{"formula": "cubic Ti6SnPb", "sg": "No. 210", "xc": "BEEF-vdW", "N(E) within ~0.4 eV of EF [states/eV per atom]": 1.455}
{"formula": "monoclinic ordered In0.875Ga0.125P0.75As0.25", "sg": "No. 6", "case": "neutral In-on-As antisite defect (next to 4 In), 32-atom cell", "xc": "r²SCAN+D3(BJ)", "calculated E_gap (HOMO-LUMO) [eV]": 0.000}